Relaxed structures from a DFT study of interstitial O near the interface of HfO2/SiO2 on Si(110)

They can include metastable forms and reference structures, such as a clean host or a free molecule. Learned potentials proposed many of the starting structures, and made any amorphous part.

A periodic cell (H4Hf34O131Si122), relaxed in r2SCAN:
291
Lattice="10.8885 0 0 0 11.549 0 -0.6497 0.8591 35.8661" pbc="T T T"
Si 2.405 5.862 0.151
Si 6.718 7.977 0.242
Si 2.548 9.87 0.243
Si 6.764 3.965 0.332
Si 8.026 5.999 0.276
Si 1.181 7.919 0.314
Si 7.908 10.043 0.31
Si 2.584 2.147 0.45
Si 1.23 0.236 0.528
Si 6.498 0.384 0.491
Si 8.109 2.051 0.481
Si 1.105 3.953 0.518
Si 3.93 5.969 2.065
Si 5.31 7.915 2.168
Si 3.891 9.809 2.216
Si 9.328 9.859 2.25
Si 5.358 4.073 2.26
Si 9.337 5.985 2.272
Si 10.725 7.922 2.279
Si 5.189 0.214 2.38
Si 10.767 0.176 2.425
Si 9.435 2.104 2.392
Si 3.933 2.186 2.358
Si 10.696 4.061 2.43
Si 2.594 5.993 4.102
Si 6.641 0.193 4.23
Si 7.989 2.125 4.242
Si 6.662 4.078 4.217
Si 8.009 6.003 4.208
Si 1.192 7.899 4.205
Si 6.618 7.901 4.152
Si 2.572 9.802 4.192
Si 7.997 9.815 4.199
Si 1.246 0.193 4.286
Si 2.547 2.164 4.254
Si 1.209 4.094 4.293
Si 5.283 0.207 6.142
Si 10.726 0.201 6.15
Si 3.935 2.144 6.149
Si 5.289 4.07 6.129
Si 3.916 5.987 6.086
Si 9.362 5.997 6.138
Si 5.282 7.9 6.092
Si 3.936 9.822 6.125
Si 9.361 9.819 6.137
Si 9.37 2.137 6.168
Si 10.727 4.076 6.211
Si 10.745 7.902 6.151
Si 1.227 0.202 8.027
Si 7.993 5.995 8.046
Si 6.611 7.899 8.028
Si 6.634 0.213 8.066
Si 2.577 2.139 8.07
Si 8.005 2.139 8.102
Si 1.212 4.059 8.137
Si 6.641 4.061 8.059
Si 2.583 5.973 8.063
Si 1.231 7.913 8.069
Si 2.588 9.832 8.069
Si 7.979 9.818 8.063
Si 9.416 6.009 9.915
Si 10.7 11.738 9.871
Si 3.895 2.147 10.023
Si 9.407 2.133 10.017
Si 5.313 4.037 10.007
Si 3.919 5.942 10.03
Si -0.133 7.931 9.984
Si 5.251 7.897 9.956
Si 3.913 9.837 10.041
Si 9.352 9.826 9.981
Si 5.275 11.763 9.987
Si -0.159 4.083 10.072
Si 2.365 2.179 11.85
Si 6.86 4.03 11.813
Si 8.091 6.009 11.809
Si 6.702 7.889 11.789
Si 1.123 11.74 11.758
Si 1.245 7.883 11.902
Si 6.676 11.782 11.868
Si 8.12 2.068 11.994
Si 2.545 5.953 11.986
Si 8.038 9.832 11.953
Si 2.53 9.858 11.989
Si 1.029 4.082 12.133
Si 5.369 4.112 13.529
Si 5.162 0.46 13.623
Si 3.828 2.354 13.597
Si 5.384 8.019 13.692
Si -0.123 11.715 13.716
Si 4.067 6.022 13.797
Si 9.28 6.005 13.819
Si -0.07 7.788 13.82
Si 4.11 9.945 13.771
Si 9.493 9.692 13.863
Si 9.234 1.901 14.135
Si 10.446 4.002 14.168
O 1.248 11.849 14.684
H 5.874 0.747 14.871
H 8.281 6.22 14.905
O 6.363 8.325 14.978
O 3.273 2.795 15.125
O 5.622 3.967 15.202
O 0.82 7.803 15.24
O 3.491 5.492 15.285
O 8.758 9.336 15.307
O 8.259 1.473 15.425
O 3.877 9.746 15.402
O 0.255 4.253 15.674
Si 4.092 4.048 15.837
Si 7.274 9.229 15.953
O 6.841 10.791 16.111
Si 1.245 11.548 16.261
O 0.423 10.163 16.418
Si 7.619 0.575 16.643
Si 0.925 8.636 16.615
Si 3.45 9.941 16.927
O 0.477 1.171 17.002
O 2.685 11.374 16.966
Si -0.15 4.524 17.206
O 2.431 8.699 17.21
O 9.39 5.424 17.349
O 4.033 3.948 17.427
O 7.182 8.506 17.38
O 6.534 1.41 17.538
O 8.778 11.627 17.669
O -0.026 8.055 17.758
O 10.376 3.185 18.035
O 1.033 5.266 18.032
O 4.534 9.957 18.133
Si 0.444 1.949 18.395
Si 8.634 5.789 18.71
O 7.04 5.902 18.659
O 1.908 2.344 18.991
Si 6.514 1.809 19.117
O 8.969 7.36 19.181
Hf 6.84 7.957 19.216
O 7.318 3.17 19.342
Hf 3.635 3.755 19.337
Si 10.472 8.016 19.304
Hf 9.109 11.129 19.534
O -0.129 1.03 19.641
Si 1.22 5.54 19.643
O 4.996 2.085 19.735
O 4.758 7.915 19.673
Si 4.219 9.494 19.679
O 2.808 5.591 19.86
O 7.694 9.638 19.925
O 7.245 0.622 20.001
O 8.994 5.016 20.086
O 0.551 6.971 20.059
O 10.36 9.439 20.067
O 2.715 9.805 20.126
O 0.548 4.359 20.514
O 5.01 4.819 20.483
Hf 6.986 4.576 20.703
O 5.215 10.114 20.793
Hf 1.603 1.498 21.047
O 6.703 6.757 21.046
O 2.978 2.994 21.12
Hf 4.494 6.664 21.435
O 9.024 11.294 21.567
Hf 6.896 10.78 21.653
O 3.162 12.052 21.761
Hf 4.582 2.138 21.935
Hf 10.073 4.754 21.948
O 6.367 3.088 22.048
O 3.074 7.979 22.036
O 0.713 11.246 21.985
O 9.517 7.401 22.148
Hf 2.445 10.026 22.129
Hf 9.954 9.439 22.34
O 8.014 5.028 22.497
O 5.621 12.06 22.601
O 9.424 2.961 22.727
O 7.814 9.229 22.658
O 1.009 2.207 22.798
O 3.426 5.589 22.813
Hf 7.724 7.077 22.899
O 0.561 5.566 23.003
O 0.925 8.798 22.982
O 5.606 7.405 23.135
Hf 10.135 0.969 23.177
Hf 1.795 7.002 23.477
O 3.769 2.877 23.718
O 8.17 0.976 23.809
Hf 7.544 2.955 23.76
O 3.723 10.038 23.752
O 9.881 10.664 23.936
O 6.003 4.619 24.468
Hf 4.038 4.813 24.528
O 6.219 10.212 24.517
Hf 4.858 11.743 24.52
Hf 4.854 8.54 24.618
Hf 1.86 2.34 24.726
O 6.048 1.856 24.841
O 8.401 6.347 24.754
O 3.325 7.143 24.874
O 0.099 1.301 24.998
O 9.067 8.733 24.983
O 3.027 0.785 25.221
Hf 8.179 10.687 25.219
O 2.106 4.306 25.262
O 0.664 6.789 25.396
O 7.966 3.441 25.679
O 5.919 7.068 25.972
Hf 7.145 5.363 26.074
Hf 9.764 7.247 26.135
O 9.88 9.336 26.102
O 8.774 12.131 26.434
O 3.966 5.39 26.634
O 4.547 9.236 26.569
O 5.142 11.753 26.566
Hf 6.507 2.205 26.771
Hf 1.8 5.688 26.806
O 1.578 2.075 26.868
O 7.365 9.923 26.921
Hf -0.2 12.119 27.002
O 4.437 2.503 27.239
O 1.686 10.839 27.333
Hf 3.194 0.772 27.392
O 8.567 6.124 27.381
Hf 4.512 7.363 27.426
O 6.327 4.108 27.502
O 0.162 4.728 27.569
O 2.471 7.543 27.616
Hf 5.786 10.292 27.897
O -0.161 7.461 28.015
Hf 1.127 9.041 28.257
O -0.481 1.809 28.434
Hf 4.439 4.162 28.398
O 10.346 10.482 28.419
O 6.721 1.128 28.454
O 2.487 4.539 28.452
Hf 1.04 3.048 28.671
O 5.42 8.537 28.879
Hf 9.795 5.674 29.016
O 4.994 6.061 28.968
O 4.21 11.395 28.995
O 2.576 1.81 29.259
O 8.271 4.604 29.723
Si 9.579 10.601 29.851
O 8.046 11.11 29.855
Si 7.26 0.978 29.978
O 0.207 4.308 30.133
O 1.768 8.986 30.062
O 4.693 3.256 30.285
O 9.508 9.104 30.367
O 8.258 2.132 30.468
Hf 4.059 1.103 30.559
Hf 5.437 7.232 30.565
O 9.779 6.665 30.732
O -0.396 11.522 30.806
O 5.979 0.833 30.936
O 7.305 7.629 30.917
Si 8.164 3.658 31.019
Si 8.866 7.896 31.21
O 4.031 8.363 31.311
Si 2.439 8.461 31.458
O 4.93 5.586 31.634
O 0.496 2.286 31.678
Si 0.063 3.856 31.703
Si 5.213 4.02 31.677
O 6.8 3.802 31.863
O 1.831 7.009 31.859
Si -0.188 0.871 32.118
O 9.383 3.951 32.072
O 3.256 11.766 32.109
O 1.078 4.658 32.666
O 2.059 9.453 32.669
O 4.404 3.133 32.792
O 8.956 8.339 32.765
O 9.287 1.091 32.878
Si 1.295 6.203 33.145
Si 2.284 10.982 33.134
O 0.834 11.689 33.116
O -0.162 6.668 33.633
Si 9.584 7.695 34.085
Si 4.348 3.078 34.42
O 2.281 6.416 34.44
Si 8.97 1.157 34.46
O 2.764 10.928 34.694
O 8.143 2.495 34.877
O 2.805 3.085 34.905
O 5.113 4.426 34.93
O 8.451 6.873 34.894
H 5.161 8.799 34.921
O 8.196 11.336 34.875
O 5.031 1.707 34.973
O 10.253 8.856 34.996
O -0.497 1.284 35.185
H -0.492 4.638 35.247

A periodic cell (H4Hf34O131Si122), relaxed in r2SCAN:
291
Lattice="10.8885 0 0 0 11.549 0 -0.6497 0.8591 35.8661" pbc="T T T"
Si 2.388 5.84 0.14
Si 8.011 6.01 0.235
Si 2.529 9.851 0.214
Si 6.745 3.973 0.334
Si 1.167 7.897 0.289
Si 6.704 7.985 0.253
Si 7.902 10.044 0.353
Si 6.49 0.379 0.534
Si 2.591 2.13 0.462
Si 1.1 3.927 0.523
Si 1.236 0.224 0.559
Si 8.079 2.067 0.552
Si 3.912 5.966 2.064
Si 9.33 5.976 2.242
Si 5.296 7.91 2.174
Si 3.873 9.799 2.201
Si 5.346 4.079 2.263
Si 10.72 7.909 2.264
Si 9.329 9.848 2.274
Si 5.166 0.204 2.402
Si 10.764 0.168 2.449
Si 9.435 2.099 2.432
Si 3.93 2.185 2.371
Si 10.693 4.056 2.435
Si 2.587 5.989 4.106
Si 6.634 0.183 4.241
Si 6.657 4.075 4.217
Si 8.008 5.997 4.19
Si 1.182 7.891 4.197
Si 6.612 7.891 4.154
Si 2.563 9.793 4.187
Si 7.99 9.806 4.213
Si 1.245 0.186 4.303
Si 7.979 2.119 4.265
Si 2.539 2.161 4.262
Si 1.203 4.092 4.299
Si 5.286 4.066 6.13
Si 3.912 5.981 6.089
Si 9.356 5.991 6.129
Si 5.28 7.892 6.095
Si 10.74 7.895 6.145
Si 3.932 9.812 6.121
Si 9.356 9.811 6.147
Si 5.277 0.199 6.15
Si 10.721 0.194 6.162
Si 3.932 2.139 6.153
Si 9.364 2.131 6.184
Si 10.721 4.071 6.216
Si 1.226 0.195 8.033
Si 7.99 5.987 8.041
Si 6.609 7.892 8.031
Si 6.63 0.206 8.072
Si 2.575 2.133 8.075
Si 8 2.132 8.112
Si 1.21 4.053 8.138
Si 6.638 4.055 8.06
Si 2.581 5.967 8.067
Si 1.228 7.905 8.062
Si 2.586 9.824 8.066
Si 7.975 9.811 8.07
Si 9.415 6 9.91
Si 10.7 11.731 9.875
Si 3.895 2.14 10.027
Si 9.406 2.125 10.022
Si 5.312 4.031 10.009
Si 3.919 5.935 10.035
Si -0.136 7.922 9.974
Si 5.252 7.889 9.96
Si 3.913 9.829 10.038
Si 9.352 9.819 9.985
Si 5.273 11.756 9.992
Si -0.16 4.076 10.072
Si 6.859 4.024 11.814
Si 8.094 6 11.808
Si 6.707 7.88 11.791
Si 1.125 11.734 11.761
Si 2.369 2.172 11.856
Si 1.246 7.873 11.885
Si 6.675 11.773 11.873
Si 8.117 2.06 11.996
Si 2.548 5.946 11.992
Si 2.528 9.848 11.983
Si 8.04 9.825 11.957
Si 1.031 4.075 12.13
Si 5.372 4.103 13.533
Si 5.158 0.447 13.627
Si 3.83 2.346 13.607
Si 5.391 8.008 13.693
Si -0.119 11.713 13.717
Si 4.07 6.013 13.807
Si 9.288 5.999 13.816
Si -0.062 7.783 13.801
Si 4.11 9.929 13.762
Si 9.501 9.688 13.861
Si 9.235 1.898 14.13
Si 10.453 3.995 14.159
O 1.252 11.857 14.684
H 5.864 0.723 14.881
H 8.293 6.217 14.906
O 6.367 8.323 14.98
O 3.284 2.786 15.139
O 5.635 3.957 15.205
O 0.858 7.794 15.202
O 3.505 5.482 15.3
O 8.766 9.332 15.306
O 8.259 1.474 15.423
O 3.875 9.715 15.393
O 0.277 4.235 15.66
Si 4.108 4.038 15.849
Si 7.282 9.226 15.951
O 6.85 10.787 16.118
Si 1.264 11.531 16.256
O 0.444 10.143 16.397
Si 7.626 0.575 16.641
Si 0.944 8.614 16.585
Si 3.461 9.916 16.919
O 0.5 1.139 17.024
O 2.705 11.353 16.955
Si -0.106 4.508 17.196
O 2.438 8.678 17.211
O 4.061 3.933 17.44
O 9.428 5.397 17.355
O 7.197 8.503 17.38
O 6.55 1.408 17.548
O -0.027 8.014 17.7
O 8.795 11.627 17.658
O 10.436 3.173 18.037
O 1.089 5.258 17.999
O 4.548 9.931 18.121
Si 0.493 1.933 18.406
Si 8.667 5.765 18.711
O 7.074 5.887 18.656
O 1.96 2.309 19.005
Si 6.536 1.81 19.127
O 9 7.34 19.17
Hf 6.872 7.94 19.21
O 7.333 3.174 19.35
Si 10.503 8.003 19.254
Hf 3.674 3.732 19.352
Hf 9.143 11.139 19.516
Si 1.268 5.538 19.609
O -0.096 1.026 19.657
O 4.794 7.913 19.688
Si 4.245 9.489 19.674
O 5.025 2.069 19.76
O 2.852 5.584 19.857
O 7.742 9.621 19.935
O 7.291 0.625 19.998
O 0.596 6.971 20.008
O 10.412 9.452 19.979
O 9.03 4.991 20.091
O 2.75 9.816 20.14
O 0.602 4.33 20.453
O 5.04 4.789 20.512
Hf 7.021 4.571 20.727
O 5.25 10.134 20.766
O 6.728 6.722 21.032
Hf 1.638 1.496 21.07
O 3.006 2.988 21.145
Hf 4.506 6.649 21.449
Hf 6.923 10.784 21.628
O 9.074 11.285 21.569
O 3.188 12.055 21.79
Hf 10.129 4.606 21.909
Hf 4.604 2.145 21.988
O 9.533 7.498 22.03
O 3.113 7.98 22.031
O 0.733 11.225 22.033
O 6.414 3.078 22.057
Hf 10.011 9.435 22.23
Hf 2.507 10.005 22.154
O 8.119 5.014 22.528
O 5.662 12.047 22.617
O 9.454 2.832 22.703
O 7.821 9.268 22.694
O 1.021 2.201 22.822
O 3.432 5.587 22.841
Hf 7.774 7.139 22.838
O 0.535 5.562 22.92
O 0.954 8.783 22.929
O 5.646 7.451 23.101
Hf 10.205 0.886 23.22
Hf 1.776 6.981 23.479
Hf 7.59 2.957 23.747
O 8.238 0.921 23.848
O 3.786 2.88 23.756
O 3.79 10.055 23.761
O 9.85 10.427 23.993
O 6.018 4.68 24.421
Hf 4.042 4.857 24.59
Hf 4.896 8.524 24.612
O 6.25 10.239 24.616
Hf 4.949 11.765 24.57
O 8.465 6.706 24.705
O 6.109 1.903 24.79
Hf 1.916 2.326 24.774
O 3.355 7.2 24.822
O 0.209 1.134 24.998
Hf 8.219 10.725 25.141
O 3.134 0.776 25.282
O 2.08 4.301 25.27
O 0.65 6.773 25.302
O 7.999 3.554 25.64
Hf 7.233 5.513 25.984
O 5.842 7.042 25.951
O 7.998 8.75 25.997
Hf 9.853 7.549 26.177
O -0.179 9.301 26.412
O 8.876 12.003 26.451
O 4.658 9.273 26.621
O 5.362 11.824 26.641
Hf 6.466 2.43 26.736
O 3.846 5.455 26.657
O 1.624 2.036 26.874
Hf 1.655 5.726 26.856
O 7.665 9.757 27.023
Hf -0.098 11.959 27.036
O 4.414 2.614 27.12
O 8.612 6.222 27.325
Hf 3.297 0.8 27.418
O 6.222 4.362 27.354
Hf 4.483 7.343 27.448
O 0.115 4.524 27.534
O 2.506 7.613 27.542
O 1.834 10.901 27.454
O 0.063 7.129 27.91
Hf 5.815 10.223 27.955
Hf 1.074 9.067 28.071
Hf 4.372 4.196 28.396
O -0.406 1.67 28.468
O 2.436 4.552 28.478
O 6.764 1.812 28.555
O -0.509 10.487 28.573
Hf 1.022 2.998 28.667
Hf 9.769 5.602 28.93
O 5.495 8.516 28.919
O 4.87 6.078 29.027
O 4.409 11.391 29.001
O 2.692 1.801 29.231
O 7.915 11.311 29.455
O 8.237 4.567 29.69
Si 9.37 10.615 29.813
Si 7.275 1.193 29.94
O 1.565 8.917 30.001
O 0.191 4.302 30.113
O 8.886 9.162 30.226
O 4.664 3.288 30.296
O 9.695 6.77 30.531
Hf 4.113 1.122 30.59
O 8.353 2.153 30.635
Hf 5.304 7.194 30.653
O 6.036 0.912 30.932
O 10.156 11.415 30.958
Si 8.163 3.717 31.053
O 7.163 7.417 31.159
Si 8.71 7.869 31.16
O 3.884 8.387 31.228
Si 2.277 8.463 31.375
O 0.379 2.256 31.592
Si 0.042 3.853 31.678
Si 5.174 4.024 31.698
O 4.782 5.567 31.715
O 6.774 3.882 31.855
O 1.749 6.998 31.855
Si -0.316 0.873 32.127
O 9.381 4.077 32.084
O 3.236 11.756 32.081
O 1.093 4.608 32.647
O 1.947 9.472 32.597
O 9.062 8.35 32.669
O 4.422 3.063 32.799
O 9.234 1.189 32.966
Si 1.268 6.162 33.136
Si 2.216 10.983 33.081
O 0.788 11.734 33.069
O -0.202 6.581 33.641
Si 9.582 7.678 34.023
Si 4.354 3.039 34.431
O 2.256 6.389 34.43
Si 8.952 1.193 34.539
O 2.702 10.914 34.643
O 8.384 6.922 34.811
O 2.811 3.055 34.915
O 5.116 4.394 34.926
H 5.147 8.833 34.931
O 8.193 11.356 34.93
O 5.037 1.677 34.999
O 8.128 2.526 34.959
O -0.631 8.82 34.956
O -0.501 1.3 35.234
H -0.505 4.602 35.26

A periodic cell (H4Hf34O131Si122), relaxed in HSE06:
291
Lattice="10.8885 0 0 0 11.549 0 -0.6497 0.8591 35.8661" pbc="T T T"
Si 2.397 5.861 0.177
Si 2.549 9.852 0.238
Si 8.022 6.002 0.291
Si 1.169 7.91 0.33
Si 6.713 7.976 0.27
Si 7.902 10.042 0.341
Si 6.766 3.966 0.366
Si 6.5 0.385 0.528
Si 2.591 2.138 0.47
Si 8.107 2.051 0.53
Si 1.113 3.943 0.541
Si 1.245 0.221 0.562
Si 3.924 5.964 2.086
Si 5.304 7.907 2.188
Si 3.886 9.798 2.22
Si 5.35 4.069 2.281
Si 9.339 5.979 2.281
Si 10.718 7.918 2.292
Si 9.329 9.856 2.27
Si 5.178 0.205 2.402
Si 9.445 2.095 2.425
Si 3.931 2.179 2.381
Si 10.698 4.056 2.448
Si 10.775 0.166 2.454
Si 2.589 5.986 4.114
Si 6.638 0.183 4.241
Si 6.66 4.069 4.229
Si 8.005 5.994 4.211
Si 1.188 7.891 4.212
Si 6.616 7.891 4.163
Si 2.568 9.792 4.196
Si 7.992 9.807 4.209
Si 1.248 0.182 4.31
Si 7.985 2.116 4.258
Si 2.54 2.156 4.269
Si 1.206 4.088 4.309
Si 5.277 0.196 6.144
Si 5.283 4.06 6.133
Si 3.912 5.976 6.092
Si 9.356 5.986 6.138
Si 5.278 7.888 6.097
Si 3.934 9.809 6.124
Si 9.356 9.807 6.141
Si 10.717 0.19 6.16
Si 3.932 2.134 6.154
Si 9.364 2.126 6.178
Si 10.718 4.065 6.218
Si 10.737 7.891 6.15
Si 7.984 5.981 8.04
Si 6.606 7.886 8.029
Si 1.223 11.739 8.027
Si 6.628 0.2 8.061
Si 2.569 2.127 8.069
Si 7.995 2.126 8.104
Si 1.206 4.046 8.136
Si 6.633 4.048 8.059
Si 2.574 5.96 8.061
Si 1.225 7.899 8.06
Si 2.58 9.818 8.06
Si 7.971 9.805 8.06
Si 9.411 5.992 9.9
Si 5.24 7.881 9.948
Si 10.694 11.724 9.864
Si 3.886 2.132 10.017
Si 9.4 2.117 10.011
Si 5.3 4.023 9.998
Si 3.909 5.927 10.025
Si -0.141 7.914 9.966
Si 3.903 9.821 10.026
Si 9.349 9.811 9.968
Si 5.261 11.747 9.971
Si -0.167 4.067 10.064
Si 1.117 11.728 11.749
Si 2.363 2.164 11.845
Si 6.849 4.013 11.792
Si 8.079 5.99 11.785
Si 6.697 7.872 11.773
Si 6.662 11.76 11.843
Si 1.236 7.862 11.876
Si 8.028 9.816 11.928
Si 8.098 2.047 11.973
Si 2.537 5.934 11.979
Si 2.513 9.838 11.963
Si 1.021 4.063 12.12
Si 5.366 4.096 13.514
Si 5.149 0.428 13.596
Si 3.833 2.338 13.59
Si 5.377 8.001 13.672
Si 4.092 9.916 13.736
Si -0.142 11.703 13.693
Si 4.065 6 13.786
Si 9.267 5.983 13.787
Si -0.091 7.767 13.78
Si 9.481 9.677 13.83
Si 9.21 1.885 14.104
Si 10.427 3.979 14.133
O 1.217 11.86 14.667
H 5.877 0.677 14.842
H 8.278 6.194 14.881
O 6.341 8.329 14.961
O 3.29 2.78 15.116
O 5.63 3.957 15.182
O 0.805 7.768 15.192
O 3.505 5.473 15.277
O 8.735 9.33 15.266
O 8.248 1.461 15.404
O 3.846 9.701 15.363
O 0.223 4.216 15.643
Si 4.107 4.032 15.828
Si 7.263 9.224 15.93
O 6.842 10.784 16.116
Si 1.236 11.515 16.231
O 0.42 10.127 16.351
Si 7.618 0.573 16.631
Si 0.906 8.601 16.561
Si 3.426 9.892 16.887
O 2.677 11.329 16.923
O 0.483 1.111 17.02
Si -0.153 4.483 17.179
O 2.403 8.658 17.172
O 4.046 3.922 17.417
O 9.381 5.366 17.351
O 7.18 8.488 17.35
O 6.542 1.411 17.53
O -0.06 8.032 17.695
O 8.78 11.634 17.653
O 10.406 3.145 18.016
O 1.032 5.243 17.979
O 4.5 9.904 18.098
Si 0.467 1.912 18.395
O 7.044 5.879 18.645
Si 8.632 5.747 18.706
O 1.926 2.297 18.993
Si 6.518 1.802 19.109
O 8.971 7.323 19.157
Hf 6.848 7.933 19.178
Si 10.469 7.995 19.246
O 7.305 3.166 19.347
Hf 3.644 3.719 19.327
Hf 9.107 11.128 19.51
O -0.116 1.01 19.647
Si 1.225 5.522 19.584
O 5.007 2.061 19.739
O 4.773 7.908 19.675
Si 4.21 9.478 19.656
O 2.809 5.555 19.813
O 7.701 9.624 19.887
O 7.26 0.615 19.981
O 0.565 6.959 19.985
O 10.362 9.43 19.987
O 8.987 4.983 20.089
O 2.72 9.79 20.137
O 0.556 4.335 20.446
O 5.007 4.784 20.493
Hf 6.985 4.557 20.722
O 5.217 10.133 20.734
O 6.699 6.714 21.017
Hf 1.603 1.471 21.061
O 2.982 2.953 21.113
Hf 4.494 6.645 21.43
Hf 6.889 10.758 21.61
O 9.021 11.277 21.559
O 3.15 12.031 21.784
Hf 10.095 4.615 21.909
Hf 4.583 2.115 21.951
O 3.089 7.962 22.03
O 0.692 11.195 22.027
O 6.379 3.078 22.062
O 9.532 7.462 22.091
Hf 2.464 9.988 22.147
Hf 9.974 9.426 22.254
O 8.089 5.019 22.528
O 7.776 9.205 22.595
O 5.643 12.039 22.61
O 9.424 2.838 22.697
O 0.993 2.167 22.813
O 3.41 5.565 22.795
Hf 7.736 7.124 22.82
O 0.523 5.533 22.93
O 0.933 8.759 22.941
O 5.608 7.405 23.099
Hf 10.149 0.869 23.24
Hf 1.78 6.952 23.446
O 3.776 2.867 23.713
Hf 7.562 2.924 23.753
O 3.749 10.035 23.753
O 8.226 0.952 23.905
O 9.751 10.447 23.965
O 6.007 4.679 24.44
Hf 4.034 4.83 24.536
Hf 4.862 8.514 24.606
O 6.236 10.188 24.558
Hf 4.913 11.727 24.559
Hf 1.896 2.302 24.737
O 6.084 1.867 24.821
O 8.379 6.785 24.761
O 3.34 7.118 24.814
O 0.191 1.148 25.005
O 3.093 0.788 25.26
O 2.119 4.266 25.256
O 0.68 6.658 25.327
Hf 8.184 10.738 25.323
O 7.974 3.541 25.633
Hf 7.18 5.473 26.004
O 5.876 7.091 25.977
Hf 9.875 7.334 26.136
O 0.024 9.239 26.112
O 9.466 9.294 26.28
O 8.889 12.106 26.492
O 3.91 5.408 26.64
O 4.492 9.227 26.567
O 5.213 11.814 26.615
Hf 6.475 2.379 26.758
Hf 1.766 5.65 26.816
O 1.594 2.078 26.888
O 7.299 9.939 26.962
Hf -0.082 12.084 27.07
O 4.442 2.603 27.177
O 8.657 6.109 27.283
Hf 3.262 0.838 27.429
O 6.268 4.31 27.406
Hf 4.459 7.334 27.435
O 1.796 10.921 27.448
O 2.447 7.533 27.547
O 0.168 4.633 27.588
Hf 5.69 10.221 27.891
O -0.106 7.338 28.006
Hf 1.108 9.062 28.148
Hf 4.423 4.194 28.434
O 6.819 1.656 28.53
O -0.393 1.753 28.518
O 2.487 4.561 28.487
O -0.479 10.484 28.497
Hf 1.053 3.056 28.723
O 5.361 8.506 28.9
Hf 9.798 5.671 28.994
O 4.901 6.078 29.018
O 4.327 11.466 29.018
O 2.681 1.871 29.266
O 8.257 4.635 29.733
O 8.079 11.325 29.661
Si 9.539 10.665 29.857
Si 7.329 1.173 29.975
O 1.709 8.935 30
O 0.211 4.362 30.15
O 4.716 3.31 30.328
O 9.218 9.202 30.36
Hf 4.136 1.154 30.601
O 8.345 2.216 30.642
O 9.701 6.758 30.645
Hf 5.344 7.248 30.623
O 6.056 0.915 30.925
O -0.448 11.497 30.899
O 7.201 7.604 31.038
Si 8.18 3.766 31.08
Si 8.767 7.928 31.212
O 3.955 8.412 31.327
Si 2.356 8.506 31.424
O 0.435 2.336 31.648
Si 0.062 3.918 31.719
Si 5.21 4.071 31.725
O 4.844 5.615 31.699
O 6.804 3.93 31.9
O 1.777 7.065 31.899
Si -0.206 0.919 32.146
O 9.4 4.105 32.116
O 3.312 11.794 32.13
O 1.964 9.548 32.587
O 1.112 4.681 32.675
O 4.44 3.131 32.825
O 8.979 8.335 32.764
O 9.297 1.129 32.946
Si 2.286 11.031 33.119
O 0.885 11.827 33.13
Si 1.29 6.225 33.175
O -0.178 6.637 33.677
Si 9.575 7.685 34.091
Si 8.964 1.159 34.516
Si 4.365 3.075 34.453
O 2.274 6.44 34.468
O 2.748 10.894 34.682
O 8.147 2.499 34.936
O 2.824 3.081 34.936
O 8.421 6.889 34.894
H 5.163 8.804 34.945
O 8.174 11.341 34.903
O 5.043 1.706 35.008
O 5.125 4.421 34.964
O 10.249 8.835 35.01
O -0.515 1.254 35.256
H -0.487 4.627 35.275
